Computed values

Within PET-OMat-S (machine-learned potential), Ir2SnPb7 [Cm] ((001) plane strained biaxially by +1.5%) is found to have an energy relative to the unstrained cell of 3.251 meV/atom and a mean in-plane stress, positive in tension of 1.230 GPa.

CH7N7O4 [Pc] ((001) plane strained biaxially by -2%) was studied in rVV10, where its energy relative to the unstrained cell equals 0.396 meV/atom and its mean in-plane stress, positive in tension equals -0.365 GPa.

Within r2SCAN meta-GGA, Ga3NAs2 [I-4m2] ((001) plane strained biaxially by -0.8%) is found to have an energy relative to the unstrained cell of 1.165 meV/atom and a mean in-plane stress, positive in tension of -1.293 GPa.

beta-InSe [P63/mmc] (+2% biaxial strain in the (0001) plane) was studied in SevenNet-l3i5+D3(BJ) (machine-learned potential), where its energy relative to the unstrained cell equals 5.723 meV/atom and its mean in-plane stress, positive in tension equals 1.472 GPa.

Y3Au2Ag3 [P-62m] (+3% uniaxial strain parallel to [11-20]) was studied in SevenNet-l3i5 (machine-learned potential), where its energy relative to the unstrained cell equals 3.731 meV/atom and its uniaxial stress, positive in tension equals 1.682 GPa.

C4Si [R3m] (+2.4% uniaxial strain along [0001], other dimensions held) was studied in PET-MAD-S 1.6+D3(BJ) (machine-learned potential), where its energy relative to the unstrained cell equals 12.13 meV/atom and its uniaxial stress, positive in tension equals 21.34 GPa.

Sn2Pb3Si3 [Amm2] ((001) plane strained biaxially by -0.75%) was studied in GGA-PBEsol, where its energy relative to the unstrained cell equals 0.710 meV/atom and its mean in-plane stress, positive in tension equals -0.484 GPa.

Within rVV10, NbCoSe2 [P-4m2] (+3.6% biaxial strain in the (001) plane) is found to have an energy relative to the unstrained cell of 19.89 meV/atom and a mean in-plane stress, positive in tension of 3.898 GPa.

MoNiAg2Al6 [Amm2] (-2% uniaxial strain parallel to [100]) was studied in PET-MAD-S 1.6 (machine-learned potential), where its energy relative to the unstrained cell equals 3.294 meV/atom and its uniaxial stress, positive in tension equals -3.464 GPa.

Within SevenNet-0 (machine-learned potential), MgScAlTe4 [I-4] (+0.5% uniaxial strain parallel to [110]) is found to have an energy relative to the unstrained cell of 0.088 meV/atom and a uniaxial stress, positive in tension of 0.158 GPa.

In5GaAs2Sb4 [Cm] ((010) plane strained biaxially by +1%) was studied in GGA-PBEsol, where its energy relative to the unstrained cell equals 1.753 meV/atom and its mean in-plane stress, positive in tension equals 0.914 GPa.

Within SevenNet-l3i5 (machine-learned potential), AgCuSnTe3 [P21/m] (-1.6% uniaxial strain parallel to [100]) is found to have an energy relative to the unstrained cell of 1.010 meV/atom and a uniaxial stress, positive in tension of -0.694 GPa.

Mn3Co5 [Pmm2] ((001) plane strained biaxially by +1.5%) was studied in MEAM (force field), where its energy relative to the unstrained cell equals 4.127 meV/atom and its mean in-plane stress, positive in tension equals 3.837 GPa.

Within GFN1-xTB (tight binding), GaAl4BP6 [Cm] (+3% uniaxial strain parallel to [010]) is found to have an energy relative to the unstrained cell of 5.711 meV/atom and a uniaxial stress, positive in tension of 2.994 GPa.

KAgHgS2 [C2/m] (+3% (010) biaxial strain, out-of-plane dimension fixed) was studied in r2SCAN meta-GGA, where its energy relative to the unstrained cell equals 5.239 meV/atom and its mean in-plane stress, positive in tension equals 1.001 GPa.

IrSbP [P21/c] ((001) plane strained biaxially by +0.8%) was studied in r2SCAN meta-GGA, where its energy relative to the unstrained cell equals 2.834 meV/atom and its mean in-plane stress, positive in tension equals 3.010 GPa.

ordered PdSe0.5S1.5 [P21] ((001) plane strained biaxially by -1.6%) was studied in r2SCAN+rVV10, where its energy relative to the unstrained cell equals 5.304 meV/atom and its mean in-plane stress, positive in tension equals -2.781 GPa.

Within MACE-MPA-0 (machine-learned potential), Y4Ir3Au [P4/mmm] ([100] axis strained by +3%, remaining dimensions unchanged) is found to have an energy relative to the unstrained cell of 8.703 meV/atom and a uniaxial stress, positive in tension of 4.449 GPa.

Cd2HgZnS4 [Pm] (-1.5% biaxial strain in the (001) plane) was studied in Stillinger-Weber (force field), where its energy relative to the unstrained cell equals 4.155 meV/atom and its mean in-plane stress, positive in tension equals -1.880 GPa.

ScAg5As [P4/mmm] (+2% (001) biaxial strain, out-of-plane dimension fixed) was studied in SevenNet-l3i5 (machine-learned potential), where its energy relative to the unstrained cell equals 7.827 meV/atom and its mean in-plane stress, positive in tension equals 2.984 GPa.

Within PET-OMAD-S (machine-learned potential), In2Ga2N3As [P3m1] (+0.8% uniaxial strain along [0001]) is found to have an energy relative to the unstrained cell of 0.576 meV/atom and a uniaxial stress, positive in tension of 1.386 GPa.

Within r2SCAN meta-GGA, β-TaNO [P21/c] ([001], [010] shear strain component = +0.75%) is found to have an energy relative to the unstrained cell of 0.216 meV/atom and a shear stress of 0.861 GPa.

Ga5P3As2 [C2] (-3% biaxial strain in the (010) plane) was studied in GFN1-xTB (tight binding), where its energy relative to the unstrained cell equals 13.74 meV/atom and its mean in-plane stress, positive in tension equals -3.313 GPa.

Within PET-OMAD-S (machine-learned potential), Cs3NbO4 [Imm2] (+1.5% (001) biaxial strain, out-of-plane dimension fixed) is found to have an energy relative to the unstrained cell of 1.637 meV/atom and a mean in-plane stress, positive in tension of 0.664 GPa.